Computed values

formula	symmetry	functional	remark	alloy formation enthalpy from the Fm-3m parent compounds SnSe and SrSe [meV per atom]
cubic SrSn3Se4	Pm-3m, No. 221	PBE0	doubtful: it includes the strain energy of another functional's geometry	79.72